DFT results

tetragonal MgHfN2 in I4_1/amd, No. 141
functional: a calculation of effective masses (r²SCAN on HSE06's structure, without spin-orbit coupling)
lightest principal electron mass: 0.20 m₀
electron effective mass in the heaviest direction: 1.38 m₀
electron effective mass for density of states calculations: 0.38 m₀
CB to CB+1 separation ΔE at the CBM k-point: 2.43 eV
smallest vertical gap to the next band up among states near the conduction band edge: 2.07 eV
magnitude of the exchange splitting of the conduction band edge: 0.00 eV

Ga2GeS in I-42d
functional: r²SCAN
lightest principal electron mass: 0.09 m₀
electron effective mass in the heaviest direction: 0.10 m₀
CB to CB+1 separation ΔE at the CBM k-point: 0.85 eV
smallest vertical gap to the next band up among states near the conduction band edge: 0.76 eV
magnitude of the exchange splitting of the conduction band edge: 0.00 eV
hole effective mass in the lightest direction: 0.70 m₀

orthorhombic Ag2SiTe2Se in Cmc2_1, No. 36
functional: r²SCAN+rVV10
lightest principal electron mass: 0.09 m₀
electron effective mass in the heaviest direction: 0.24 m₀
CB to CB+1 separation ΔE at the CBM k-point: 0.67 eV
smallest vertical gap to the next band up among states near the conduction band edge: 0.58 eV
magnitude of the exchange splitting of the conduction band edge: 0.00 eV
hole effective mass in the lightest direction: 0.36 m₀

monoclinic ScGaO3 in C2/m, No. 12
functional: r²SCAN
lightest principal electron mass: 0.42 m₀
electron effective mass in the heaviest direction: 0.62 m₀
CB to CB+1 separation ΔE at the CBM k-point: 0.55 eV
smallest vertical gap to the next band up among states near the conduction band edge: 0.47 eV
magnitude of the exchange splitting of the conduction band edge: 0.00 eV
hole effective mass in the lightest direction: 1.43 m₀